Task: estimate the r²SCAN result for Pd3Au (space group I4/mmm).
Answer: volume 15.6 Å³ per atom